crystal & space group & system & functional & work function [eV] \\
\hline
ZrNbTe4 & C2/m, #12 & free-standing 2D crystal, 2 layers & DFT (LDA) & 4.95 \\